[HSE] stannite-type Cu2HgSiTe4, Cu 2p3/2: core-electron binding energy (CEBE) measured from the VB top = 930.13 eV
[HSE] Ba3O9W2 (R-3c, no. 167), Ba 3d5/2: core-electron binding energy (CEBE) measured from the VB top = 773.48 eV